Simulation summary

formula & symmetry & case & functional & surface energy γ [J m-2] \\
\hline
thorium nitride fluoride (ThNF) & No. 166 & (101̄0) surface, slab thickness = 5.7 Å & r2SCAN+SOC & 1.53 \\